## Nb1 O5 P1 in P4/nmm, tetragonal, shear strain of +6.75% between the [001] and [100] directions
DFT-PBE results
hole mass (harmonic mean over directions): 2.198 m_e
energy relative to the unstrained cell: 6.357 meV/atom
shear stress: 2.376 GPa

## Bi1 Na1 O6 Ti2 in C2/m, monoclinic, (100)-plane biaxial strain: -2%
DFT-r2SCAN results
remark: doubtful
hole mass (harmonic mean over directions): 1.994 m_e

## La1 Li1 Mo2 O8 in I4̄, tetragonal, external pressure of 2 GPa
DFT-PBEsol results
remark: doubtful
hole mass (harmonic mean over directions): 2.047 m_e

## As1 Bi1 Rb6 in P4/mmm, tetragonal, external pressure of 3 GPa
PBE+D3(BJ) results
remark: doubtful
hole mass (harmonic mean over directions): 0.835 m_e

## B2 N3 Sc1 in C2/m, monoclinic
rev-vdW-DF2 results
remark: doubtful: the cells may differ in a second way, such as a distortion that only some of them made, so their differences needn't come from the stated change
hole mass (harmonic mean over directions): 2.011 m_e

## Ge4 S1 Se2 Te1 in Pm, monoclinic
GLLB-SC results
hole mass (harmonic mean over directions): 0.356 m_e

## O3 Sn1 Sr1 in P6₃mc, hexagonal
r²SCAN+rVV10 results
hole mass (harmonic mean over directions): 1.875 m_e

## high quartz (SiO₂), +1% strain applied along the [11̄00] axis
PBE+D3(BJ) results
remark: doubtful
hole mass (harmonic mean over directions): 2.458 m_e

## YAlTaNbO8 in P2, +1% uniaxial strain along [010]
DFT-PBEsol results
hole mass (harmonic mean over directions): 2.012 m_e
energy relative to the unstrained cell: 0.446 meV/atom
uniaxial stress, positive in tension: 1.257 GPa

## SnGe2SiO8 in C2/m, +1% biaxial strain in the (001) plane, other dimensions held
DFT-PBEsol results
hole mass (harmonic mean over directions): 1.386 m_e
energy relative to the unstrained cell: 3.039 meV/atom
mean in-plane stress, positive in tension: 5.507 GPa

## rutile ZnF₂, +1.6% [100] uniaxial strain, lateral dimensions fixed
optB88-vdW results
remark: doubtful
hole mass (harmonic mean over directions): 3.181 m_e

## H4 Na2 Ni1 O10 Se2 in P1̄, triclinic, (100)-plane biaxial strain: +1%
DFT-PBE results
remark: doubtful: the differences between the cells may be largely numerical noise or rounding
hole mass (harmonic mean over directions): 7.569 m_e

## GeSiN2O in Cm, -2.25% biaxial strain in the (100) plane, other dimensions held
DFT-r2SCAN results
hole mass (harmonic mean over directions): 1.883 m_e
energy relative to the unstrained cell: 13.61 meV/atom
mean in-plane stress, positive in tension: -7.364 GPa

## S5 Se3 Sn4 in Cm, monoclinic, (001)-plane biaxial strain: -3%
DFT-PBEsol results
remark: doubtful
hole mass (harmonic mean over directions): 0.640 m_e

## Al8 As1 P7 in Cm, monoclinic
PBE+D3(BJ) results
remark: doubtful
hole mass (harmonic mean over directions): 0.317 m_e

## w-BN, -3% strain applied along the [0001] axis
DFT-PBE results
hole mass (harmonic mean over directions): 0.739 m_e
energy relative to the unstrained cell: 18.04 meV/atom
uniaxial stress, positive in tension: -33.14 GPa

## zinc-blende GaAs in F-43m
DFT-PBE results
hole mass (harmonic mean over directions): 0.072 m_e
measured: hole mass = 0.5 m_e (zinc blende)

## Mo1 Te4 W1 in P6̄m2, hexagonal
LDA (VWN) results
remark: doubtful
hole mass (harmonic mean over directions): 0.542 m_e

## O3 Sc1 Y1 in R3c, rhombohedral, -2.25% [0001] uniaxial strain, lateral dimensions fixed
mBJ results
hole mass (harmonic mean over directions): 1.911 m_e

## Pb1 Te1, two-dimensional (2D) nanosheet
DFT-PBEsol results
hole mass (harmonic mean over directions): 0.428 m_e

## Hf3 S4 Se2 in P3m1, trigonal
PBE+D3(BJ) results
hole mass (harmonic mean over directions): 0.302 m_e
shear modulus (Hill average): 27.99 GPa
Young's modulus (Hill average): 67.77 GPa
energy relative to the P-3m1 order with 17% unlike pairs: -3.604 meV/atom

## CdZnS2 in P3m1, -2.4% biaxial strain in the (10-10) plane
revPBE results
hole mass (harmonic mean over directions): 0.520 m_e
energy relative to the unstrained cell: 7.991 meV/atom
mean in-plane stress, positive in tension: -2.248 GPa

## Ba1 O6 Pb1 Zr2 in Pmm2, orthorhombic, +0.5% strain applied along the [001] axis
DFT-PBEsol results
hole mass (harmonic mean over directions): 0.704 m_e
energy relative to the unstrained cell: 0.183 meV/atom
uniaxial stress, positive in tension: 0.934 GPa

## Hf1 O6 Sr2 Ti1 in Amm2, orthorhombic
DFT-r2SCAN results
remark: doubtful
hole mass (harmonic mean over directions): 1.326 m_e

## Pb2 S1 Se1 in P4/nmm, tetragonal, (001)-plane biaxial strain: -1.5%
DFT-r2SCAN results
hole mass (harmonic mean over directions): 0.136 m_e
energy relative to the unstrained cell: 6.234 meV/atom
mean in-plane stress, positive in tension: -2.414 GPa

## SrCdF4 in P4/mmm
DFT (LDA) results
remark: doubtful
hole mass (harmonic mean over directions): 1.894 m_e

## MgZnSe2 in P63mc
PBEsol+D3(BJ) results
hole mass (harmonic mean over directions): 0.352 m_e
shear modulus (Hill average): 16.56 GPa
Young's modulus (Hill average): 45.31 GPa
elastic constant C11: 81.27 GPa
elastic constant C12: 48.36 GPa

## Al2 In1 N4 Sc1 in P1, triclinic, ordered, space group P1, 67% unlike pairs
DFT-PBE results
remark: doubtful
hole mass (harmonic mean over directions): 1.053 m_e

## N2 O3 Ti3 in Cmc2₁, orthorhombic, (001)-plane biaxial strain: +0.8%
DFT-PBE results
hole mass (harmonic mean over directions): 1.770 m_e
energy relative to the unstrained cell: 1.662 meV/atom
mean in-plane stress, positive in tension: 2.960 GPa

## Al2 As1 Sb1 in P3m1, trigonal
DFT-PBEsol results
remark: doubtful: the gap is so narrow that the bands may be inverted
hole mass (harmonic mean over directions): 0.220 m_e

## Ge1 Hf1 O4 in P4̄2₁m, tetragonal
DFT-PBEsol results
hole mass (harmonic mean over directions): 1.873 m_e
shear modulus (Hill average): 115.7 GPa
Young's modulus (Hill average): 296.0 GPa
elastic constant C11: 288.8 GPa
elastic constant C12: 181.4 GPa
elastic constant C13: 155.8 GPa

## Ge1 O4 Si1 in C2, monoclinic, (001)-plane biaxial strain: -2.4%
vdW-DF-cx results
hole mass (harmonic mean over directions): 3.284 m_e